When Zn4SSe3 (space group P-4m2) is calculated with DSH, the calculated energy gap is 3.14 eV.
We ran TM on Sc2TiInO (space group P4/mmm, #123) (fixed Sc2TiAlO cell) and found that its magnetization M is 0.09 μB per atom.
We ran r2SCAN+D3(BJ) on In3Ga3S3TeSe2 (space group P31m, #157) and found that its mh* (harmonic average over directions) is 0.411 mₑ, its maximum phonon frequency at Γ (simulation cell) is 296.1 1/cm and its energy of mixing ΔE_mix (reference states: InGaSSe and InGaSTe, both in space group P3m1) is -1.190 meV per atom.
We ran DFT-PBEsol on Ag3VTe4 (space group P-43m, #215) (-2% (110) biaxial strain) and found that its E(ε) − E(0) is 2.544 meV per atom and its average in-plane normal stress (+ tensile, − compressive) is -0.661 GPa.
We ran DFT-PBEsol on In4AlPAs4 (space group Imm2, #44) (at 3 GPa) and found that its lowest zone-center optical phonon frequency (negative if imaginary) is 39.45 1/cm.
We ran MACE-MPA-0 (machine-learned potential) on La2AuCu (space group Fm-3m, #225) and found that its polycrystalline longitudinal sound velocity is 3.008 km s⁻¹, its polycrystalline transverse sound velocity is 1.389 km s⁻¹ and its Debye temperature from elastic constants is 157.3 K.
We ran revPBE0 on InGaAl4P6 (space group P3m1, #156) (-2% (0001) biaxial strain) and found that its calculated minimum direct energy gap is 3.276 eV.
When Li3NbS3Te (space group R3m, #160) is calculated with DSH, the calculated energy gap is 4.35 eV.